DFT results

| compound | system | method | remark | result |
|---|---|---|---|---|
| an isolated pair of neutral P and Ga atoms | lowest electronic state found, head-on collision, by centre-of-mass energy | scalar-relativistic ωB97M-V | not checked against measurements | minimum approach distance at an energy of 1 eV 1.709 Å; minimum approach distance at an energy of 3 eV 1.600 Å; minimum approach distance at an energy of 10 eV 1.413 Å; minimum approach distance at an energy of 30 eV 1.183 Å; minimum approach distance at an energy of 100 eV 0.908 Å; minimum approach distance at an energy of 300 eV 0.694 Å |
| an isolated pair of neutral He and F atoms | lowest electronic state found, head-on collision, by centre-of-mass energy | scalar-relativistic LDA | not checked against measurements | minimum approach distance at an energy of 1000 eV 0.1307 Å; minimum approach distance at an energy of 3000 eV 0.0605 Å |
| an isolated pair of neutral C and Lu atoms | lowest electronic state found, head-on collision, by centre-of-mass energy | scalar-relativistic PBE0 | not checked against measurements | minimum approach distance at an energy of 1000 eV 0.4333 Å; minimum approach distance at an energy of 3000 eV 0.2875 Å |
| isolated Li⁰–Na⁰ atom pair | lowest state found, impact parameter b = 0, vs. Ecm | scalar-relativistic LDA | not checked against measurements | minimum approach distance at an energy of 1 eV 1.676 Å; minimum approach distance at an energy of 3 eV 1.366 Å; minimum approach distance at an energy of 10 eV 1.029 Å; minimum approach distance at an energy of 30 eV 0.787 Å; minimum approach distance at an energy of 100 eV 0.548 Å; minimum approach distance at an energy of 300 eV 0.3309 Å |
| isolated Cu⁰–Y⁰ atom pair | lowest state found, impact parameter b = 0, vs. Ecm | scalar-relativistic CCSD(T) | not checked against measurements | minimum approach distance at an energy of 1 eV 1.892 Å; minimum approach distance at an energy of 1000 eV 0.603 Å; minimum approach distance at an energy of 3000 eV 0.4202 Å |
| isolated S⁰–Tc⁰ atom pair | lowest state found, impact parameter b = 0, vs. Ecm | scalar-relativistic CCSD(T) | not checked against measurements | minimum approach distance at an energy of 1 eV 1.649 Å; minimum approach distance at an energy of 3 eV 1.585 Å; minimum approach distance at an energy of 10 eV 1.447 Å; minimum approach distance at an energy of 30 eV 1.261 Å; minimum approach distance at an energy of 100 eV 1.013 Å; minimum approach distance at an energy of 300 eV 0.785 Å |
| an isolated pair of neutral Ni and Bi atoms | lowest electronic state found, head-on collision, by centre-of-mass energy | scalar-relativistic ωB97M-V | not checked against measurements | minimum approach distance at an energy of 1000 eV 0.671 Å; minimum approach distance at an energy of 3000 eV 0.4931 Å |
| isolated Cl⁰–Tl⁰ atom pair | lowest state found, impact parameter b = 0, vs. Ecm | scalar-relativistic Hartree-Fock | not checked against measurements | minimum approach distance at an energy of 300 eV 0.861 Å; minimum approach distance at an energy of 1000 eV 0.621 Å; minimum approach distance at an energy of 3000 eV 0.4336 Å |
| system of two uncharged Cl atoms in free space | lowest state found, impact parameter b = 0, vs. Ecm | scalar-relativistic MP2 | not checked against measurements; less sure, as one determinant describes the pair poorly | minimum approach distance at an energy of 3000 eV 0.2782 Å |
| isolated N⁰–Ge⁰ atom pair | lowest state found, impact parameter b = 0, vs. Ecm | scalar-relativistic r2SCAN | not checked against measurements | minimum approach distance at an energy of 1 eV 1.312 Å; minimum approach distance at an energy of 3 eV 1.265 Å; minimum approach distance at an energy of 10 eV 1.160 Å; minimum approach distance at an energy of 30 eV 1.004 Å; minimum approach distance at an energy of 100 eV 0.779 Å; minimum approach distance at an energy of 300 eV 0.568 Å |
| isolated Xe⁰–Ir⁰ atom pair | lowest state found, impact parameter b = 0, vs. Ecm | scalar-relativistic ωB97M-V | not checked against measurements; lacks spin-orbit coupling, which matters here | minimum approach distance at an energy of 1 eV 2.193 Å; minimum approach distance at an energy of 3 eV 2.025 Å; minimum approach distance at an energy of 10 eV 1.800 Å; minimum approach distance at an energy of 30 eV 1.555 Å; minimum approach distance at an energy of 100 eV 1.278 Å |
| isolated Mo⁰–Lu⁰ atom pair | lowest state found, impact parameter b = 0, vs. Ecm | scalar-relativistic MP2 | not checked against measurements | minimum approach distance at an energy of 100 eV 1.139 Å; minimum approach distance at an energy of 300 eV 0.925 Å; minimum approach distance at an energy of 1000 eV 0.698 Å; minimum approach distance at an energy of 3000 eV 0.517 Å |
| an isolated pair of neutral O atoms | lowest electronic state found, head-on collision, by centre-of-mass energy | scalar-relativistic ωB97M-V | not checked against measurements | minimum approach distance at an energy of 1 eV 0.924 Å; minimum approach distance at an energy of 3 eV 0.896 Å; minimum approach distance at an energy of 10 eV 0.828 Å; minimum approach distance at an energy of 100 eV 0.568 Å; minimum approach distance at an energy of 300 eV 0.4154 Å; minimum approach distance at an energy of 1000 eV 0.2494 Å |
| isolated Be⁰–C⁰ atom pair | lowest state found, impact parameter b = 0, vs. Ecm | scalar-relativistic ωB97M-V | not checked against measurements | minimum approach distance at an energy of 1000 eV 0.1583 Å; minimum approach distance at an energy of 3000 eV 0.0754 Å |
| isolated F⁰–Ga⁰ atom pair | lowest state found, impact parameter b = 0, vs. Ecm | scalar-relativistic LDA | not checked against measurements | minimum approach distance at an energy of 1 eV 1.266 Å; minimum approach distance at an energy of 3 eV 1.233 Å; minimum approach distance at an energy of 10 eV 1.148 Å; minimum approach distance at an energy of 30 eV 1.014 Å; minimum approach distance at an energy of 100 eV 0.815 Å; minimum approach distance at an energy of 300 eV 0.602 Å |
| an isolated pair of neutral Fe and Y atoms | lowest electronic state found, head-on collision, by centre-of-mass energy | scalar-relativistic LDA | not checked against measurements | minimum approach distance at an energy of 1 eV 1.500 Å; minimum approach distance at an energy of 3 eV 1.454 Å; minimum approach distance at an energy of 10 eV 1.350 Å; minimum approach distance at an energy of 30 eV 1.199 Å; minimum approach distance at an energy of 100 eV 0.989 Å; minimum approach distance at an energy of 300 eV 0.794 Å |
| isolated C⁰–Pt⁰ atom pair | lowest state found, impact parameter b = 0, vs. Ecm | scalar-relativistic CCSD(T) | not checked against measurements | minimum approach distance at an energy of 300 eV 0.651 Å; minimum approach distance at an energy of 1000 eV 0.4482 Å; minimum approach distance at an energy of 3000 eV 0.2987 Å |
| isolated He⁰–Ga⁰ atom pair | lowest state found, impact parameter b = 0, vs. Ecm | scalar-relativistic r2SCAN | not checked against measurements | minimum approach distance at an energy of 1 eV 1.710 Å; minimum approach distance at an energy of 3 eV 1.373 Å; minimum approach distance at an energy of 10 eV 1.059 Å; minimum approach distance at an energy of 30 eV 0.815 Å; minimum approach distance at an energy of 100 eV 0.568 Å; minimum approach distance at an energy of 300 eV 0.3748 Å |
| isolated Cr⁰–Rh⁰ atom pair | lowest state found, impact parameter b = 0, vs. Ecm | scalar-relativistic LDA | not checked against measurements | minimum approach distance at an energy of 1 eV 1.532 Å; minimum approach distance at an energy of 3 eV 1.480 Å; minimum approach distance at an energy of 10 eV 1.368 Å; minimum approach distance at an energy of 30 eV 1.214 Å; minimum approach distance at an energy of 100 eV 1.003 Å; minimum approach distance at an energy of 300 eV 0.799 Å |
| isolated Ge⁰–Ag⁰ atom pair | lowest state found, impact parameter b = 0, vs. Ecm | scalar-relativistic PBE0 | not checked against measurements | minimum approach distance at an energy of 1 eV 1.885 Å; minimum approach distance at an energy of 3 eV 1.777 Å; minimum approach distance at an energy of 10 eV 1.585 Å; minimum approach distance at an energy of 30 eV 1.363 Å; minimum approach distance at an energy of 100 eV 1.110 Å; minimum approach distance at an energy of 300 eV 0.878 Å |
| an isolated pair of neutral Co and Rh atoms | lowest electronic state found, head-on collision, by centre-of-mass energy | scalar-relativistic MP2 | not checked against measurements | minimum approach distance at an energy of 100 eV 1.014 Å; minimum approach distance at an energy of 300 eV 0.806 Å; minimum approach distance at an energy of 1000 eV 0.603 Å; minimum approach distance at an energy of 3000 eV 0.4281 Å |
| isolated Fe⁰–Cu⁰ atom pair | lowest state found, impact parameter b = 0, vs. Ecm | scalar-relativistic MP2 | not checked against measurements | minimum approach distance at an energy of 1 eV 1.751 Å; minimum approach distance at an energy of 3 eV 1.640 Å; minimum approach distance at an energy of 10 eV 1.434 Å; minimum approach distance at an energy of 30 eV 1.194 Å; minimum approach distance at an energy of 300 eV 0.727 Å; minimum approach distance at an energy of 1000 eV 0.525 Å |
| isolated Cr⁰–Lu⁰ atom pair | lowest state found, impact parameter b = 0, vs. Ecm | scalar-relativistic MP2 | not checked against measurements | minimum approach distance at an energy of 100 eV 1.024 Å; minimum approach distance at an energy of 300 eV 0.826 Å; minimum approach distance at an energy of 1000 eV 0.619 Å; minimum approach distance at an energy of 3000 eV 0.4473 Å |
| isolated Ag⁰–Sn⁰ atom pair | lowest state found, impact parameter b = 0, vs. Ecm | scalar-relativistic LDA | not checked against measurements | minimum approach distance at an energy of 1000 eV 0.715 Å; minimum approach distance at an energy of 3000 eV 0.517 Å |
| isolated Pd⁰–Ag⁰ atom pair | lowest state found, impact parameter b = 0, vs. Ecm | scalar-relativistic PBE0 | not checked against measurements | minimum approach distance at an energy of 1000 eV 0.701 Å; minimum approach distance at an energy of 3000 eV 0.505 Å |
| isolated Mo⁰–Tl⁰ atom pair | lowest state found, impact parameter b = 0, vs. Ecm | scalar-relativistic PBE0 | not checked against measurements | minimum approach distance at an energy of 300 eV 0.987 Å; minimum approach distance at an energy of 1000 eV 0.742 Å; minimum approach distance at an energy of 3000 eV 0.541 Å |
| isolated Ar⁰–Pd⁰ atom pair | lowest state found, impact parameter b = 0, vs. Ecm | scalar-relativistic LDA | not checked against measurements | minimum approach distance at an energy of 1 eV 1.857 Å; minimum approach distance at an energy of 3 eV 1.721 Å; minimum approach distance at an energy of 10 eV 1.517 Å; minimum approach distance at an energy of 30 eV 1.289 Å; minimum approach distance at an energy of 100 eV 1.022 Å; minimum approach distance at an energy of 300 eV 0.801 Å |
| isolated Zn⁰–Nb⁰ atom pair | lowest state found, impact parameter b = 0, vs. Ecm | scalar-relativistic MP2 | not checked against measurements; less sure, as one determinant describes the pair poorly | minimum approach distance at an energy of 10 eV 1.618 Å |
| system of two uncharged Cu atoms in free space | lowest state found, impact parameter b = 0, vs. Ecm | scalar-relativistic Hartree-Fock | not checked against measurements | minimum approach distance at an energy of 1 eV 1.915 Å; minimum approach distance at an energy of 3 eV 1.723 Å; minimum approach distance at an energy of 10 eV 1.474 Å; minimum approach distance at an energy of 30 eV 1.235 Å; minimum approach distance at an energy of 100 eV 0.977 Å; minimum approach distance at an energy of 300 eV 0.759 Å |
| isolated Mg⁰–In⁰ atom pair | lowest state found, impact parameter b = 0, vs. Ecm | scalar-relativistic PBE0 | not checked against measurements | minimum approach distance at an energy of 1000 eV 0.520 Å; minimum approach distance at an energy of 3000 eV 0.3496 Å |
| isolated O⁰–Ar⁰ atom pair | lowest state found, impact parameter b = 0, vs. Ecm | scalar-relativistic r2SCAN | not checked against measurements | minimum approach distance at an energy of 1 eV 1.955 Å; minimum approach distance at an energy of 3 eV 1.402 Å; minimum approach distance at an energy of 10 eV 1.151 Å; minimum approach distance at an energy of 30 eV 0.955 Å; minimum approach distance at an energy of 100 eV 0.747 Å; minimum approach distance at an energy of 300 eV 0.554 Å |
| isolated Be⁰–Hg⁰ atom pair | lowest state found, impact parameter b = 0, vs. Ecm | scalar-relativistic Hartree-Fock | not checked against measurements | minimum approach distance at an energy of 1 eV 2.120 Å; minimum approach distance at an energy of 3 eV 1.786 Å; minimum approach distance at an energy of 10 eV 1.413 Å; minimum approach distance at an energy of 30 eV 1.117 Å; minimum approach distance at an energy of 100 eV 0.838 Å; minimum approach distance at an energy of 300 eV 0.607 Å |